Simulation summary

formula, space group, functional, shear modulus [GPa], Young's modulus (Y) [GPa]
SnC₂O₄ (tin(II) oxalate), C2/c, r2SCAN+rVV10, 10, 25